Calculated properties

With r²SCAN, we obtain for a neutral Si-on-C antisite defect (site 4 of 4) in GeSiC (space group P1, no. 1) (48-atom supercell) a density of states within about 0.4 eV of the Fermi level of 0.135 states/eV per atom.
Calculations on a substitutional Rh dopant in diamond cubic Sn (1 out of 32) with vdW-DF-cx yield a density of states within about 0.4 eV of the Fermi level of 0.243 states/eV per atom.
Calculations on BiIn$_3$Sb$_2$Te$_9$ (space group Cm, no. 8) with rVV10 yield a density of states within about 0.4 eV of the Fermi level of 0.335 states/eV per atom.
With N12, we obtain for Hf substituting for W in WCoPt2 (space group I4/mmm) (1 in 9) a density of states within about 0.4 eV of the Fermi level of 1.025 states/eV per atom, a spin polarisation near the Fermi level of -23.83 %, a net spin moment of the cell of 4.746 μB and a largest spin moment on one atom of 0.899 μB.
Calculations on ScZrS (space group P4/nmm, no. 129) with r2SCAN+SOC yield a density of states within about 0.4 eV of the Fermi level of 0.773 states/eV per atom.
Calculations on Pd substituting for Ru in YRuIrSi2 (space group I-4m2) (20% Pd) with r2SCAN+SOC yield a density of states within about 0.4 eV of the Fermi level of 0.337 states/eV per atom.
With GGA-PBEsol, we obtain for ZrNbSb (space group Pnma, no. 62) a density of states within about 0.4 eV of the Fermi level of 0.497 states/eV per atom, a shear modulus (Hill average) of 68.07 GPa, a Young's modulus (Hill average) of 177.0 GPa, a Poisson's ratio (Hill average) of 0.300, a longitudinal speed of sound in a polycrystal of 5.354 km/s and a transverse speed of sound in a polycrystal of 2.862 km/s.
With optB88-vdW, we obtain for TaNb$_2$Ru$_3$GeSi$_2$ (space group Amm2, no. 38) a density of states within about 0.4 eV of the Fermi level of 0.694 states/eV per atom.
Calculations on a neutral Ga vacancy (7-fold site) in BaCoGa4 (space group Pmma) (24-atom cell) with optPBE-vdW yield a density of states within about 0.4 eV of the Fermi level of 0.568 states/eV per atom.
Calculations on Au on the Cu site (next to 12 Cu) in AgCu$_4$ (space group I4/mmm, no. 139) (1 out of 20) with vdW-DF3-opt2 yield a density of states within about 0.4 eV of the Fermi level of 0.278 states/eV per atom.
Calculations on In on the Zn site in Hf$_3$ZnO (space group Cmcm, no. 63) (1 out of 6) with HSE yield a density of states within about 0.4 eV of the Fermi level of 0.392 states/eV per atom.
With HSE, we obtain for a neutral Si vacancy in Ti$_8$PdSi$_2$Sb$_4$ (space group C2, no. 5) (30-atom supercell) a density of states within about 0.4 eV of the Fermi level of 0.636 states/eV per atom.
With GGA-PBEsol, we obtain for Mn on the Ta site in Ta$_2$AlC MAX phase (1 out of 16) a density of states within about 0.4 eV of the Fermi level of 0.362 states/eV per atom, a spin polarisation near the Fermi level of 5.98 %, a net spin moment of the cell of 2.181 μB and a largest spin moment on one atom of 2.029 μB.
With HISS, we obtain for Br on the Te site in ordered YTe$_{0.5}$Se$_{0.5}$ (space group P4mm, no. 99) (1 out of 8) a density of states within about 0.4 eV of the Fermi level of 0.371 states/eV per atom.
With GFN1-xTB (tight binding), we obtain for Cd on the Ti site in tistarite (Ti$_2$O$_3$) (1 out of 16) a density of states within about 0.4 eV of the Fermi level of 1.456 states/eV per atom.
Calculations on Mn on the Sc site in ScTe (space group P6$_3$/mmc, no. 194) (1 out of 16) with BEEF-vdW yield a density of states within about 0.4 eV of the Fermi level of 0.721 states/eV per atom, a spin polarisation near the Fermi level of -3.71 %, a net spin moment of the cell of 4.4 μB and a largest spin moment on one atom of 3.938 μB.
Calculations on Ru on the Rh site in V$_5$RhSi$_2$ (space group P$\bar{4}$m2, no. 115) (1 out of 4) with r²SCAN yield a density of states within about 0.4 eV of the Fermi level of 0.614 states/eV per atom.
With GGA-PBEsol, we obtain for P on the Te site (4-fold site) in Rh$_3$Te$_8$ (space group R$\bar{3}$, no. 148) (1 out of 24) a density of states within about 0.4 eV of the Fermi level of 0.313 states/eV per atom.
With HSE, we obtain for Pt on the Pd site (5-fold site) in La$_2$Pd$_3$ZnSn$_4$ (space group C222, no. 21) (1 out of 9) a density of states within about 0.4 eV of the Fermi level of 0.344 states/eV per atom.
Calculations on Y$_2$NiPdSi (space group Cm, no. 8) with DFT-LDA yield a density of states within about 0.4 eV of the Fermi level of 0.689 states/eV per atom.
With MS0, we obtain for ordered ZrSi$_{0.5}$Ge$_{0.5}$ (space group Pmc2$_1$, no. 26) a density of states within about 0.4 eV of the Fermi level of 0.287 states/eV per atom.
With r²SCAN, we obtain for SrCu4Sn2 (space group I4/mcm) a density of states within about 0.4 eV of the Fermi level of 0.274 states/eV per atom.
Calculations on Sc substituting for Ti in TiAg4 (space group C2/m) (1 in 6) with HSE12 yield a density of states within about 0.4 eV of the Fermi level of 0.317 states/eV per atom.
Calculations on a neutral Ge interstitial in SnGe13 (space group Imm2) (28-atom cell) with GGA-PBEsol yield a density of states within about 0.4 eV of the Fermi level of 0.274 states/eV per atom.
Calculations on V8Mo4Cr (space group C2/m) with optPBE-vdW yield a density of states within about 0.4 eV of the Fermi level of 1.073 states/eV per atom.
With SG4, we obtain for Ba4SrInGa5 (space group P-6m2) a density of states within about 0.4 eV of the Fermi level of 0.591 states/eV per atom.
With r²SCAN, we obtain for Cr on the Fe site (13-fold site) in Fe$_5$Al$_8$ (space group I$\bar{4}$3m, no. 217) (1 out of 10) a density of states within about 0.4 eV of the Fermi level of 0.400 states/eV per atom, a spin polarisation near the Fermi level of -43.06 % and a largest spin moment on one atom of 2.409 μB.
With r2SCAN+D3(BJ), we obtain for S substituting for Cl (site 1 of 3) in Ru2Cl5Br (space group Amm2) (1 in 20) a density of states within about 0.4 eV of the Fermi level of 0.674 states/eV per atom.
Calculations on Pt substituting for Ni in LaNiCuGa (space group R3m) (1 in 8) with HSE yield a density of states within about 0.4 eV of the Fermi level of 0.531 states/eV per atom.
With HSE, we obtain for Cd on the Pd site (10-fold site) in ScPdSn (space group P$\bar{6}$2c, no. 190) (1 out of 12) (remark: doubtful) a density of states within about 0.4 eV of the Fermi level of 0.223 states/eV per atom.
With HSE, we obtain for Zr$_6$RuBi$_2$ (space group P31m, no. 157) a density of states within about 0.4 eV of the Fermi level of 0.683 states/eV per atom.
Calculations on a neutral Nb-on-Ti antisite defect (site 3 of 3) in Ti$_3$NbAl$_2$C$_2$ (space group P3m1, no. 156) (32-atom supercell) with rSCAN yield a density of states within about 0.4 eV of the Fermi level of 0.335 states/eV per atom.